Computed values

DFT-PBEsol predicts that Na2MnCoAs2 (No. 115) (biaxially strained by +0.8% in the (110) plane) (remark: doubtful) has a unit-cell parameter a of 3.897 Å, a c-axis lattice parameter of 7.045 Å, a density of 4.808 g/cc, an average nearest-neighbour interatomic distance of 2.568 Å, a smallest first-neighbour distance of manganese of 2.375 Å and a maximum first-shell bond length around manganese of 2.375 Å. PBE+D3(BJ) gives CdHgI4 (P-4m2) a hole eff. mass (directional harmonic avg.) of 0.552 m0, a GH of 5.54 GPa, a Young's modulus E in the Hill approximation of 14.65 GPa, a single-crystal elastic constant C11 of 30.22 GPa and a single-crystal elastic constant C12 of 4.60 GPa. DFT-r2SCAN gives Li2HfF6 (lithium hexafluorohafnate) (No. 162) (remark: doubtful) a hole eff. mass (directional harmonic avg.) of 2.159 m0. DFT-HSE06 predicts that Sc2YAlO6 (No. 187) (pressure: 16 GPa) has a theoretical energy gap of 5.27 eV. PBEsol+U predicts that CoPdF4 (No. 65) (remark: doubtful: the run may have ended in a false, metastable or unconverged electronic or spin state) has an electronic DOS in a window of about ±0.2 eV centered on the Fermi energy of 1.649 states/eV per atom, a spin polarization near the Fermi level of -28.49 % and a highest spin magnetic moment among all atomic sites of 2.763 μB. PBEsol+U predicts that CsCrP2Se7 (No. 5) (uniaxial strain ∥ [100]: +1%) has a magnetic moment of 0.27 Bohr magnetons per atom. SevenNet-l3i5 (machine-learned potential) gives Ge6SSe5 (No. 10) a formation enthalpy of -0.20 eV per atom. DFT-PBE gives HfTaN2 (No. 187) an electronic DOS in a window of about ±0.2 eV centered on the Fermi energy of 0.335 states/eV per atom and a mean Fermi speed of 4.822 10⁵ m/s. DFT-PBE predicts that Ruddlesden–Popper Li2SrNb2O7 (No. 139) (+2% biaxial strain parallel to (001), zero out-of-plane strain) has a theoretical energy gap of 1.47 eV. MACE-MPA-0 (machine-learned potential) gives IrPt2PdSi4 (No. 6) (uniaxial strain ∥ [001]: +1.5%) an E_strained − E_unstrained of 1.823 meV/atom and a tension-positive uniaxial stress of 2.613 GPa. DFT-PBE gives Pb3Si5 (No. 156) an electronic DOS in a window of about ±0.2 eV centered on the Fermi energy of 0.252 states/eV per atom. DFT (LDA) predicts that NaAgCl2 (P-3m1) has a hole eff. mass (directional harmonic avg.) of 1.299 m0. PET-OMAD-S (machine-learned potential) predicts that A15 Nb3Si has a formation enthalpy of -0.41 eV per atom. rVV10 predicts that a sheet of HfMoSe2Te2 has an electronic DOS in a window of about ±0.2 eV centered on the Fermi energy of 0.585 states/eV per atom. DFT-PBE predicts that O3-NaCoO2 (R-3m) (at 5 GPa) (remark: doubtful) has a theoretical minimum direct band gap of 1.027 eV. DFT-PBEsol gives TiO2 (Fd-3m) (+3% biaxial strain in the (001) plane) a total (electronic + ionic) dielectric constant of 7.5. When unstrained TiO2 (rutile, P42/mnm) is measured, the static permittivity is 100 (ceramic). PBE+D3(BJ) gives W2TaReS8 (No. 187) (uniaxial strain ∥ [11-20]: +1%) a c-axis lattice parameter of 23.85 Å, a density of 7.704 g/cc, an average nearest-neighbour interatomic distance of 2.413 Å, a smallest first-neighbour distance of tungsten of 2.413 Å, a maximum first-shell bond length around tungsten of 2.426 Å and an avg. transverse strain εT of -0.218 %. DFT-PBE gives TaVCSn (No. 25) (pressure: 10 GPa) an electronic DOS in a window of about ±0.2 eV centered on the Fermi energy of 0.537 states/eV per atom and a mean Fermi speed of 3.237 10⁵ m/s. DFT-PBEsol predicts that Ga5AlP6 (No. 8) (biaxially strained by +1.5% in the (001) plane) has a unit-cell parameter a of 14.49 Å, a unit cell dimension b of 3.896 Å, a c-axis lattice parameter of 9.074 Å, a density of 3.786 g/cc, an average nearest-neighbour interatomic distance of 2.360 Å and a smallest first-neighbour distance of gallium of 2.352 Å. DFT-PBE predicts that MgO (magnesium monoxide) (No. 223) (-3% biaxial strain parallel to (001), zero out-of-plane strain) has an average nearest-neighbour interatomic distance of 1.945 Å, a smallest first-neighbour distance of oxygen of 1.941 Å and a maximum first-shell bond length around oxygen of 1.956 Å. HSE06@PBE predicts that Cd2SeTe (P3m1) has a theoretical energy gap of 0.94 eV. MACE-MPA-0 (machine-learned potential) predicts that Ge2Si5C5 (No. 8) (pressure: 1.5 GPa) (remark: doubtful: it relaxed to a cell whose proportions differ from the given one's by over 8%) has an atomic volume of 12.5 A^3/atom. DFT-PBEsol gives In6PAs5 (No. 8) an atomic volume of 27.7 A^3/atom. vdW-DF-C09 predicts that MgAl2HfO6 (No. 155) has a theoretical minimum direct band gap of 3.889 eV. DFT-HSE06 gives LiBiHfZrO6 (No. 216) (pressure: 9 GPa) a theoretical energy gap of 2.28 eV. DFT-PBE gives Be12Pt (No. 139) (uniaxial strain ∥ [001]: +2.25%) an electronic DOS in a window of about ±0.4 eV centered on the Fermi energy of 0.155 states/eV per atom, an E_strained − E_unstrained of 3.858 meV/atom and a tension-positive uniaxial stress of 6.282 GPa. PBE+D3(BJ) gives Ti2Sn2S7Se (No. 156) (uniaxial strain ∥ [1-100]: -1.2%) an atomic volume of 20.8 A^3/atom. HSE06@PBE predicts that AlInSb2 (No. 115) (uniaxial strain ∥ [001]: -0.75%) has a theoretical energy gap of 1.36 eV. MACE-MPA-0 (machine-learned potential) gives AuCuSn8 (No. 21) (uniaxial strain ∥ [100]: -2%) an atomic volume of 25.3 A^3/atom. PET-OMat-S (machine-learned potential) predicts that Sr2ZrTiO6 (No. 25) has an atomic volume of 13.6 A^3/atom. DFT-PBEsol gives CoNiCu (No. 44) (biaxially strained by +3% in the (100) plane) an atomic volume of 11.1 A^3/atom. SevenNet-l3i5+D3(BJ) (machine-learned potential) gives In2PAs (No. 115) (uniaxial strain ∥ [001]: +2%) (remark: without LO-TO splitting) a highest-frequency Γ mode without LO–TO splitting of 319 cm-1.